Calculated properties

Ga$_4$Al$_2$O$_9$ (space group P$\bar{3}$c1, no. 165) / Boltzmann equation in r2SCAN / off-diagonal share of the lattice thermal conductivity at 300 K from r2SCAN Boltzmann transport: 6.05 % / lattice thermal conductivity anisotropy ratio κ$_{max}$/κ$_{min}$ at 300 K (BTE, r2SCAN): 1.27 / minimum principal component of κ$_{ph}$(300 K) from the BTE at the r²SCAN level: 11.34 W m-1 K-1 / mean fractional phonon linewidth at T = 300 K from r²SCAN Boltzmann transport calculations: 1.55 % / r2SCAN BTE lattice thermal conductivity at 300 K, averaged over x, y and z: 12.38 W m-1 K-1 / r²SCAN κ$_l$,avg at T = 300 K and grain size d = 20 nm: 4 W m-1 K-1
La$_6$IrO$_{12}$ (space group R$\bar{3}$, no. 148) / Boltzmann equation in r2SCAN / off-diagonal share of the lattice thermal conductivity at 300 K from r2SCAN Boltzmann transport: 9.35 % / average frequency-normalised phonon broadening at 300 K at the r2SCAN level: 2.5 %
Be$_2$NiO$_3$ (space group P$\bar{4}$m2, no. 115) / Boltzmann equation in r2SCAN / off-diagonal share of the lattice thermal conductivity at 300 K from r2SCAN Boltzmann transport: 0.20 % / lattice thermal conductivity anisotropy ratio κ$_{max}$/κ$_{min}$ at 300 K (BTE, r2SCAN): 3.31 / minimum principal component of κ$_{ph}$(300 K) from the BTE at the r²SCAN level: 41.37 W m-1 K-1 / mean fractional phonon linewidth at T = 300 K from r²SCAN Boltzmann transport calculations: 0.23 % / avg. lattice thermal conductivity (LTC) at 300 K with the r2SCAN meta-GGA: 105.0 W m-1 K-1
SrPt$_4$P$_6$ (space group C2/c, no. 15) / Boltzmann equation in r2SCAN / off-diagonal share of the lattice thermal conductivity at 300 K from r2SCAN Boltzmann transport: 0.85 % / lattice thermal conductivity anisotropy ratio κ$_{max}$/κ$_{min}$ at 300 K (BTE, r2SCAN): 1.24 / minimum principal component of κ$_{ph}$(300 K) from the BTE at the r²SCAN level: 12.73 W m-1 K-1 / mean fractional phonon linewidth at T = 300 K from r²SCAN Boltzmann transport calculations: 0.38 % / avg. lattice thermal conductivity (LTC) at 300 K with the r2SCAN meta-GGA: 14.4 W m-1 K-1
BeGa$_2$GeN$_4$ (space group Pc, no. 7) / Boltzmann equation in r2SCAN / off-diagonal share of the lattice thermal conductivity at 300 K from r2SCAN Boltzmann transport: 0.24 % / lattice thermal conductivity anisotropy ratio κ$_{max}$/κ$_{min}$ at 300 K (BTE, r2SCAN): 1.14 / minimum principal component of κ$_{ph}$(300 K) from the BTE at the r²SCAN level: 61.86 W m-1 K-1 / mean fractional phonon linewidth at T = 300 K from r²SCAN Boltzmann transport calculations: 0.27 % / avg. lattice thermal conductivity (LTC) at 300 K with the r2SCAN meta-GGA: 67.2 W m-1 K-1
PdSiSe3 (space group C2/m) / Boltzmann equation in r2SCAN+rVV10 / off-diagonal share of the lattice thermal conductivity at 300 K from r2SCAN Boltzmann transport: 0.74 % / lattice thermal conductivity anisotropy ratio κ$_{max}$/κ$_{min}$ at 300 K (BTE, r2SCAN): 23.26 / minimum principal component of κ$_{ph}$(300 K) from the BTE at the r²SCAN level: 1.05 W m-1 K-1 / mean fractional phonon linewidth at T = 300 K from r²SCAN Boltzmann transport calculations: 0.73 % / r2SCAN BTE lattice thermal conductivity at 300 K, averaged over x, y and z: 8.90 W m-1 K-1
AgMg$_2$InSe$_4$ (space group Cm, no. 8) / Boltzmann equation in r2SCAN+rVV10 / off-diagonal share of the lattice thermal conductivity at 300 K from r2SCAN Boltzmann transport: 10.49 % / lattice thermal conductivity anisotropy ratio κ$_{max}$/κ$_{min}$ at 300 K (BTE, r2SCAN): 1.83 / minimum principal component of κ$_{ph}$(300 K) from the BTE at the r²SCAN level: 0.82 W m-1 K-1 / mean fractional phonon linewidth at T = 300 K from r²SCAN Boltzmann transport calculations: 4.80 % / r2SCAN BTE lattice thermal conductivity at 300 K, averaged over x, y and z: 1.12 W m-1 K-1
KNiF5 (space group P21/c) / Boltzmann equation in r2SCAN / off-diagonal share of the lattice thermal conductivity at 300 K from r2SCAN Boltzmann transport: 25.00 % / lattice thermal conductivity anisotropy ratio κ$_{max}$/κ$_{min}$ at 300 K (BTE, r2SCAN): 1.91 / minimum principal component of κ$_{ph}$(300 K) from the BTE at the r²SCAN level: 0.62 W m-1 K-1 / mean fractional phonon linewidth at T = 300 K from r²SCAN Boltzmann transport calculations: 3.90 % / avg. lattice thermal conductivity (LTC) at 300 K with the r2SCAN meta-GGA: 0.90 W m-1 K-1
Cs$_6$TlGaSb$_4$ (space group P$\bar{1}$, no. 2) / Boltzmann equation in r2SCAN / off-diagonal share of the lattice thermal conductivity at 300 K from r2SCAN Boltzmann transport: 48.00 % / lattice thermal conductivity anisotropy ratio κ$_{max}$/κ$_{min}$ at 300 K (BTE, r2SCAN): 1.56 / minimum principal component of κ$_{ph}$(300 K) from the BTE at the r²SCAN level: 0.14 W m-1 K-1 / mean fractional phonon linewidth at T = 300 K from r²SCAN Boltzmann transport calculations: 7.80 % / avg. lattice thermal conductivity (LTC) at 300 K with the r2SCAN meta-GGA: 0.18 W m-1 K-1
rhombohedral lanthanum gallate / Boltzmann equation in r2SCAN / off-diagonal share of the lattice thermal conductivity at 300 K from r2SCAN Boltzmann transport: 15.54 % / lattice thermal conductivity anisotropy ratio κ$_{max}$/κ$_{min}$ at 300 K (BTE, r2SCAN): 1.29 / minimum over directions of the r2SCAN lattice thermal conductivity (LTC) at 300 K: 3.10 W m-1 K-1 / mean fractional phonon linewidth at T = 300 K from r²SCAN Boltzmann transport calculations: 3.73 % / r2SCAN BTE lattice thermal conductivity at 300 K, averaged over x, y and z: 3.42 W m-1 K-1
Ga$_2$MoO$_6$ (space group P4$_2$/mnm, no. 136) / Boltzmann equation in r2SCAN / off-diagonal share of the lattice thermal conductivity at 300 K from r2SCAN Boltzmann transport: 20.83 % / lattice thermal conductivity anisotropy ratio κ$_{max}$/κ$_{min}$ at 300 K (BTE, r2SCAN): 1.19 / minimum principal component of κ$_{ph}$(300 K) from the BTE at the r²SCAN level: 4.23 W m-1 K-1 / mean fractional phonon linewidth at T = 300 K from r²SCAN Boltzmann transport calculations: 5.96 % / r2SCAN BTE lattice thermal conductivity at 300 K, averaged over x, y and z: 4.76 W m-1 K-1
Rb$_2$GaAlSn$_4$ (space group P2$_1$, no. 4) / Boltzmann equation in r2SCAN / off-diagonal share of the lattice thermal conductivity at 300 K from r2SCAN Boltzmann transport: 14.34 % / lattice thermal conductivity anisotropy ratio κ$_{max}$/κ$_{min}$ at 300 K (BTE, r2SCAN): 1.42 / minimum principal component of κ$_{ph}$(300 K) from the BTE at the r²SCAN level: 0.71 W m-1 K-1 / mean fractional phonon linewidth at T = 300 K from r²SCAN Boltzmann transport calculations: 2.97 % / r2SCAN BTE lattice thermal conductivity at 300 K, averaged over x, y and z: 0.90 W m-1 K-1
ordered Cd$_{0.5}$Zn$_{0.5}$Sb$_2$ (space group P2$_1$2$_1$2$_1$, no. 19) / Boltzmann equation in r2SCAN+rVV10 / off-diagonal share of the lattice thermal conductivity at 300 K from r2SCAN Boltzmann transport: 2.59 % / lattice thermal conductivity anisotropy ratio κ$_{max}$/κ$_{min}$ at 300 K (BTE, r2SCAN): 1.28 / minimum principal component of κ$_{ph}$(300 K) from the BTE at the r²SCAN level: 2.76 W m-1 K-1 / mean fractional phonon linewidth at T = 300 K from r²SCAN Boltzmann transport calculations: 1.46 % / r2SCAN BTE lattice thermal conductivity at 300 K, averaged over x, y and z: 3.25 W m-1 K-1
ordered MgTe$_{0.5}$S$_{0.5}$ (space group I$\bar{4}$2d, no. 122) / Boltzmann equation in r2SCAN+rVV10 / off-diagonal share of the lattice thermal conductivity at 300 K from r2SCAN Boltzmann transport: 1.38 % / lattice thermal conductivity anisotropy ratio κ$_{max}$/κ$_{min}$ at 300 K (BTE, r2SCAN): 1.04 / lattice thermal conductivity along the least conductive direction at 300 K (dispersion-corrected r2SCAN): 8.20 W m-1 K-1 / mean fractional phonon linewidth at T = 300 K from r²SCAN Boltzmann transport calculations: 0.85 % / r2SCAN BTE lattice thermal conductivity at 300 K, averaged over x, y and z: 8.45 W m-1 K-1
Cs$_4$BiSb$_3$ (space group P2$_1$, no. 4) / Boltzmann equation in r2SCAN / off-diagonal share of the lattice thermal conductivity at 300 K from r2SCAN Boltzmann transport: 27.00 % / lattice thermal conductivity anisotropy ratio κ$_{max}$/κ$_{min}$ at 300 K (BTE, r2SCAN): 2.05 / minimum principal component of κ$_{ph}$(300 K) from the BTE at the r²SCAN level: 0.18 W m-1 K-1 / mean fractional phonon linewidth at T = 300 K from r²SCAN Boltzmann transport calculations: 4.40 % / avg. lattice thermal conductivity (LTC) at 300 K with the r2SCAN meta-GGA: 0.25 W m-1 K-1
CrMoSe$_2$S$_2$ (space group P$\bar{6}$m2, no. 187) / Boltzmann equation in r2SCAN+rVV10 / off-diagonal share of the lattice thermal conductivity at 300 K from r2SCAN Boltzmann transport: 0.00 % / mode-averaged phonon linewidth normalized by frequency at 300 K in r2SCAN with van der Waals corrections: 0.4 %
InAlO$_3$ (space group P6$_3$/mmc, no. 194) / Boltzmann equation in r2SCAN / off-diagonal share of the lattice thermal conductivity at 300 K from r2SCAN Boltzmann transport: 0.96 % / lattice thermal conductivity anisotropy ratio κ$_{max}$/κ$_{min}$ at 300 K (BTE, r2SCAN): 1.15 / minimum principal component of κ$_{ph}$(300 K) from the BTE at the r²SCAN level: 26.21 W m-1 K-1 / mean fractional phonon linewidth at T = 300 K from r²SCAN Boltzmann transport calculations: 1.04 % / avg. lattice thermal conductivity (LTC) at 300 K with the r2SCAN meta-GGA: 28.8 W m-1 K-1